Calculated properties

Formula & Space group & System & Functional & Calculated lowest direct band-gap energy E$_{dir}$ [eV] \\
\hline
orthorhombic ordered AlP$_{0.5}$As$_{0.5}$ & Pmn2$_1$ & (110) face, 3.4 Å film & GLLB-SC & 4.725 \\